| Formula | Space group | Theory | Remark | Photon energy hν at the 1 per micron onset of direct absorption [eV] | Calculated E_onset − Eg [eV] | Photon energy hν at the 10 per micron onset of direct absorption [eV] | 589 nm absorption coefficient due to k-conserving transitions [per μm] | Ideal solar cell efficiency for a 0.5 μm thick absorber with direct absorption only [%] |
|---|---|---|---|---|---|---|---|---|
| LiNi6O6F | I4/mmm | r²SCAN+U shifted to the HSE06 gap | - | 4.92 | 0.44 | 5.12 | 0.00 | 0.0 |
| Rb3AgS2 | R-3c | r²SCAN+rVV10 shifted to the HSE06 gap | - | 3.83 | 0.64 | 4.21 | 0.00 | 0.5 |
| C4H5CdN2O4P | P2_1/c | r²SCAN+rVV10 shifted to the HSE06 gap | - | 4.18 | 0.18 | 4.91 | 0.00 | 0.0 |
| ZnS | P6_3mc | r²SCAN shifted to the HSE06 gap | - | 3.41 | 0.02 | 4.58 | 0.00 | 1.6 |
| Ag2Mg3Br8 | C2/m | r²SCAN+rVV10 shifted to the HSE06 gap | - | 4.26 | 0.08 | 4.99 | 0.00 | 0.0 |
| Cs2CuHgF6 | I4/mmm | r²SCAN shifted to the HSE06 gap | - | 4.28 | 0.22 | 4.45 | 0.00 | 0.0 |
| C7H14ClN10NdO6 | P-1 | r²SCAN+rVV10 shifted to the HSE06 gap | 4f levels left out | 5.36 | 0.03 | 5.46 | 0.00 | 0.0 |
| Ba2CaF6 | Immm | r²SCAN shifted to the HSE06 gap | - | 8.93 | 0.27 | 9.57 | 0.00 | 0.0 |
| C14H22 | P2_1/c | r²SCAN+rVV10 shifted to the HSE06 gap | - | 5.46 | 0.07 | 5.52 | 0.00 | 0.0 |
| TiBr2 | P63mc | r²SCAN+U+rVV10 shifted to the HSE06 gap | - | 2.78 | 0.20 | 2.83 | 0.00 | 5.4 |
| BiAsO3 | P2_1/c | r²SCAN shifted to the HSE06 gap | - | 3.49 | 0.20 | 4.01 | 0.00 | 1.2 |
| Ra2ThS4 | Pbam | r²SCAN+rVV10 shifted to the HSE06 gap | - | 3.85 | 0.38 | 4.20 | 0.00 | 0.4 |
| SrCaGe2N4 | I-4 | r²SCAN shifted to the HSE06 gap | - | 3.95 | 0.07 | 5.06 | 0.00 | 0.1 |
| ZrTaVO6 | P4_2nm | r²SCAN+U shifted to the HSE06 gap | - | 3.10 | 0.10 | 4.92 | 0.00 | 2.3 |
| CaCoOS | P63mc | r²SCAN shifted to the HSE06 gap | - | 3.37 | 0.04 | 3.59 | 0.00 | 1.9 |
| C13H11NSSe | P-1 | r²SCAN+rVV10 shifted to the HSE06 gap | - | 3.05 | 0.03 | 3.12 | 0.00 | 3.9 |